crystal & symmetry & method & result \\
\hline
La₂In₈Ga & P4/mmm, no. 123 & r²SCAN & mean Bader effective charge QB of La 1.25 e; mean Bader effective charge QB of In -0.28 e; mean Bader effective charge QB of Ga -0.29 e \\
C₂₂H₁₆N₂O₁₄ & P1̄, no. 2 & r2SCAN+rVV10 & mean Bader effective charge QB of C 0.54 e; mean Bader effective charge QB of H 0.34 e; mean Bader effective charge QB of O -1.15 e; mean Bader effective charge QB of N -0.69 e \\
Y₂Co₂Al & Immm, no. 71 & r²SCAN & mean Bader effective charge QB of Y 1.51 e; mean Bader effective charge QB of Co -1.62 e; mean Bader effective charge QB of Al 0.23 e \\
Ba₄Ga₃Si₂₀ & Pm3̄n, no. 223 & r²SCAN & mean Bader effective charge QB of Ba 1.30 e; mean Bader effective charge QB of Ga 0.07 e; mean Bader effective charge QB of Si -0.27 e \\
β-Li2TiO3 & C2/c & r²SCAN & mean Bader effective charge QB of Li 0.90 e; mean Bader effective charge QB of Ti 2.30 e; mean Bader effective charge QB of O -1.37 e \\
EuGdH₄ & P4/mmm, no. 123 & r²SCAN & mean Bader effective charge QB of Eu 1.40 e; mean Bader effective charge QB of Gd 1.69 e; mean Bader effective charge QB of H -0.77 e \\
Hf₆PtBi & Pm3̄, no. 200 & r²SCAN & mean Bader effective charge QB of Hf 0.68 e; mean Bader effective charge QB of Pt -2.59 e; mean Bader effective charge QB of Bi -1.48 e \\
HfSe & P63/mmc & r²SCAN & mean Bader effective charge QB of Hf 1.44 e; mean Bader effective charge QB of Se -1.44 e \\
GdNiAl & P-62m & r²SCAN & mean Bader effective charge QB of Gd 1.34 e; mean Bader effective charge QB of Ni -1.90 e; mean Bader effective charge QB of Al 0.55 e \\
Cu₂SF & R3̄m, no. 166 & r²SCAN & mean Bader effective charge QB of Cu 0.77 e; mean Bader effective charge QB of S -0.81 e; mean Bader effective charge QB of F -0.74 e \\
W2Rh9Ga & P4/mmm & r²SCAN & mean Bader effective charge QB of W 1.15 e; mean Bader effective charge QB of Rh -0.33 e; mean Bader effective charge QB of Ga 0.64 e \\
La₂Pt₈Ge & Amm2, no. 38 & r²SCAN & mean Bader effective charge QB of La 1.78 e; mean Bader effective charge QB of Pt -0.51 e; mean Bader effective charge QB of Ge 0.57 e \\
SrMg₅Br₁₂ & C2/m, no. 12 & r2SCAN+rVV10 & mean Bader effective charge QB of Sr 1.56 e; mean Bader effective charge QB of Mg 1.71 e; mean Bader effective charge QB of Br -0.84 e \\
La2YRh4Ga3 & P-4m2 & r²SCAN & mean Bader effective charge QB of La 1.56 e; mean Bader effective charge QB of Y 1.53 e; mean Bader effective charge QB of Rh -1.16 e; mean Bader effective charge QB of Ga 0.00 e \\
Na5LiCl6 & C2/m & r²SCAN & mean Bader effective charge QB of Na 0.88 e; mean Bader effective charge QB of Li 0.93 e; mean Bader effective charge QB of Cl -0.89 e \\
SrPdAl₂ & Cmcm, no. 63 & r²SCAN & mean Bader effective charge QB of Sr 1.34 e; mean Bader effective charge QB of Pd -3.03 e; mean Bader effective charge QB of Al 0.84 e \\
HfO(SO4) & Pnma & r²SCAN & mean Bader effective charge QB of Hf 2.80 e; mean Bader effective charge QB of S 4.19 e; mean Bader effective charge QB of O -1.40 e \\
HfNiGa₂ & Cmcm, no. 63 & r²SCAN & mean Bader effective charge QB of Hf 1.54 e; mean Bader effective charge QB of Ni -0.86 e; mean Bader effective charge QB of Ga -0.34 e \\
Ti₆C₄As & Cmcm, no. 63 & r²SCAN & mean Bader effective charge QB of Ti 1.57 e; mean Bader effective charge QB of C -1.95 e; mean Bader effective charge QB of As -1.60 e \\
SrCo₆Ga₁₂ & R3̄m, no. 166 & r²SCAN & mean Bader effective charge QB of Sr 1.42 e; mean Bader effective charge QB of Co -0.47 e; mean Bader effective charge QB of Ga 0.12 e \\
C₁₄H₁₀N₂O₂ & P1̄, no. 2 & r2SCAN+rVV10 & mean Bader effective charge QB of C 0.29 e; mean Bader effective charge QB of H 0.08 e; mean Bader effective charge QB of O -1.19 e; mean Bader effective charge QB of N -1.28 e \\
Mg₅HfRh₆ & Cmmm, no. 65 & r²SCAN & mean Bader effective charge QB of Mg 1.59 e; mean Bader effective charge QB of Hf 1.63 e; mean Bader effective charge QB of Rh -1.59 e \\
Fe₂P₅O₁₅ & Pc, no. 7 & r2SCAN+U & mean Bader effective charge QB of Fe 1.85 e; mean Bader effective charge QB of P 3.89 e; mean Bader effective charge QB of O -1.54 e \\
Zr₂IrSi₂ & C2/m, no. 12 & r²SCAN & mean Bader effective charge QB of Zr 1.49 e; mean Bader effective charge QB of Ir -1.97 e; mean Bader effective charge QB of Si -0.51 e \\